First-principles data

We ran r2SCAN+U on monoclinic Ag2 Cr1 F6 (space group C2/m) and found that its ΔV/V0 on Li insertion is 1.9 %, its average Li intercalation voltage is 4.72 V, its mean binding energy of lithium in the interstices is 4.72 eV/atom, its incorporated Li content x (atoms/f.u.) is 1 and its energy above competing phases after full Li insertion is 48 meV/atom.
We ran r2SCAN+U on MnGeF8 (space group C2/c) and found that its ΔV/V0 on Li insertion is 10.9 %, its average Li intercalation voltage is 5.68 V, its mean binding energy of lithium in the interstices is 5.68 eV/atom, its incorporated Li content x (atoms/f.u.) is 1 and its energy above competing phases after full Li insertion is 29 meV/atom.
We ran r2SCAN+U on monoclinic FeNbO₄ (space group P2/c) and found that its ΔV/V0 on Li insertion is 11.5 %, its average Li intercalation voltage is 2.07 V, its mean binding energy of lithium in the interstices is 2.07 eV/atom, its incorporated Li content x (atoms/f.u.) is 1 and its energy above competing phases after full Li insertion is 58 meV/atom.